Simulation summary

According to hybrid DFT (HSE06), a neutral Ni vacancy defect (next to 8 Ni and 4 Sb) in HfNi6Sb (No. 123) (relative to the pure elements, supercell of 32 atoms) (remark: doubtful: it includes the strain energy of another functional's geometry) has a ΔEf of 0.8 eV.

According to WC, a neutral In vacancy in Rb2TlInO4 (P2/m) (32-atom cell, from the pure elements) (remark: doubtful: it includes the strain energy of another functional's geometry) has a ΔEf of 8.6 eV.

At the r2SCAN+rVV10 level, a neutral S-on-Sn antisite defect in Cd2SnS2Se (No. 156) (relative to the pure elements, supercell of 24 atoms) shows a ΔEf of 1.8 eV.

According to r2SCAN+SOC, a neutral Au vacancy defect (site 3 of 5) in Au12AgZn3 (No. 123) (relative to the pure elements, supercell of 32 atoms) (remark: doubtful: it includes the strain energy of another functional's geometry) has a ΔEf of 0.5 eV.